[r2SCAN+rVV10] ordered Mg₀.₈Cd₀.₂Te [P3m1]: density = 4.18 g/cm³, energy above competing phases = 1 meV/atom, cohesive energy = 3.04 eV/atom
[r²SCAN] Mg4Ag2In5 [P2/m]: density = 6.15 g/cm³, energy above competing phases = 0 meV/atom, cohesive energy = 2.38 eV/atom, states at Fermi level = 0.30 per eV per atom
[r²SCAN] Cu₅Pt₂ [C2/m]: density = 13.20 g/cm³, energy above competing phases = 34 meV/atom, states at Fermi level = 0.31 per eV per atom
[r²SCAN] V₂TaC [P3̄m1]: density = 9.56 g/cm³, energy above competing phases = 190 meV/atom, cohesive energy = 6.53 eV/atom, states at Fermi level = 0.82 per eV per atom
[r²SCAN] SrBi2O6 [P-31m]: density = 6.92 g/cm³, energy above competing phases = 21 meV/atom, cohesive energy = 4.09 eV/atom
[r²SCAN] NbZr₃O [Pm3̄m]: density = 7.03 g/cm³, energy above competing phases = 96 meV/atom, cohesive energy = 6.39 eV/atom, states at Fermi level = 0.54 per eV per atom
[r²SCAN] Ag2CdZn [P4/mmm]: density = 9.55 g/cm³, energy above competing phases = 9 meV/atom, cohesive energy = 2.12 eV/atom, states at Fermi level = 0.23 per eV per atom
[r²SCAN] Ti₄CO [Imma]: density = 4.83 g/cm³, energy above competing phases = 79 meV/atom, cohesive energy = 6.17 eV/atom, states at Fermi level = 0.59 per eV per atom
[r²SCAN] LiBr·H₂O [Cmcm]: density = 2.75 g/cm³, energy above competing phases = -9 meV/atom, cohesive energy = 3.44 eV/atom; vs expt.: LiBr(H2O) (phase not stated): density 2.51 g/cm³
[r2SCAN+rVV10] Sc2TaCo3 [P-3m1]: density = 8.33 g/cm³, energy above competing phases = 9 meV/atom, cohesive energy = 5.58 eV/atom, states at Fermi level = 0.36 per eV per atom
[r2SCAN+U] FeCuO₃ [Pnma]: density = 4.88 g/cm³, energy above competing phases = 175 meV/atom
[r²SCAN] Zr₃GeO₈ [I4̄2m]: density = 5.97 g/cm³, cohesive energy = 6.91 eV/atom
[r²SCAN] Sc₄BSe₃ [R3̄m]: density = 4.61 g/cm³, energy above competing phases = 140 meV/atom, cohesive energy = 5.19 eV/atom, states at Fermi level = 0.55 per eV per atom
[r²SCAN] TiZrCa₂Ge₂O₁₀ [P1̄]: density = 4.31 g/cm³, energy above competing phases = 5 meV/atom, cohesive energy = 6.09 eV/atom
[r²SCAN] NaCl-type holmium monoselenide: density = 8.74 g/cm³, energy above competing phases = 7 meV/atom, states at Fermi level = 0.46 per eV per atom
[r²SCAN] W₇Ti [P4/mmm]: density = 17.50 g/cm³, energy above competing phases = 0 meV/atom, cohesive energy = 7.62 eV/atom, states at Fermi level = 0.35 per eV per atom
[r²SCAN] WBi₁₂O₂₀ [I23]: density = 8.88 g/cm³, energy above competing phases = 64 meV/atom, cohesive energy = 4.14 eV/atom, states at Fermi level = 0.18 per eV per atom
[r²SCAN] Sr2HfO4 [Pbam]: density = 6.68 g/cm³, energy above competing phases = 47 meV/atom, cohesive energy = 6.46 eV/atom
[r²SCAN] Cu₃Li₂Si [R3̄m]: density = 4.88 g/cm³, energy above competing phases = -7 meV/atom, cohesive energy = 3.45 eV/atom, states at Fermi level = 0.36 per eV per atom
[r²SCAN] Al₁₀Ru₂Gd [Cmcm]: density = 4.98 g/cm³, energy above competing phases = -44 meV/atom, cohesive energy = 4.60 eV/atom, states at Fermi level = 0.23 per eV per atom
[r²SCAN] SrLiAs [Pnma]: density = 4.04 g/cm³, energy above competing phases = -62 meV/atom, cohesive energy = 3.29 eV/atom
[r²SCAN] HfNdSbO₆ [P312]: density = 7.10 g/cm³, energy above competing phases = 54 meV/atom
[r²SCAN] LaC [P1̄]: density = 4.96 g/cm³, energy above competing phases = -10 meV/atom, cohesive energy = 6.06 eV/atom, states at Fermi level = 0.54 per eV per atom
[r2SCAN+rVV10] manganese selenogallate [I4̄]: density = 4.91 g/cm³, energy above competing phases = -10 meV/atom, cohesive energy = 3.68 eV/atom
[r2SCAN+rVV10] YAB (yttrium aluminium borate): density = 3.76 g/cm³, energy above competing phases = -16 meV/atom, cohesive energy = 6.88 eV/atom; vs expt.: density 3.7 g/cm³
[r²SCAN] W₅V₄Mg [P4/mmm]: density = 12.67 g/cm³, energy above competing phases = 241 meV/atom, cohesive energy = 5.86 eV/atom, states at Fermi level = 0.87 per eV per atom
[r²SCAN] ZnTi₂C MAX phase: density = 5.25 g/cm³, energy above competing phases = 62 meV/atom, cohesive energy = 5.23 eV/atom, states at Fermi level = 0.51 per eV per atom
[r²SCAN] SnBeAg₂S₄ [I4̄2m]: density = 4.63 g/cm³, energy above competing phases = 36 meV/atom, cohesive energy = 3.59 eV/atom
[r²SCAN] Y4ZrN5 [I4/mmm]: density = 6.11 g/cm³, energy above competing phases = 25 meV/atom, cohesive energy = 6.56 eV/atom, states at Fermi level = 0.14 per eV per atom
[rev-vdW-DF2] PtYAs [P6₃/mmc]: density = 9.90 g/cm³, energy above competing phases = -12 meV/atom, states at Fermi level = 0.22 per eV per atom
[r²SCAN] Hf3Ge [P42/n]: density = 12.47 g/cm³, energy above competing phases = 19 meV/atom, cohesive energy = 6.26 eV/atom, states at Fermi level = 0.76 per eV per atom
[r2SCAN+rVV10] InSbTe [Pnma]: density = 6.03 g/cm³, energy above competing phases = -5 meV/atom, cohesive energy = 2.95 eV/atom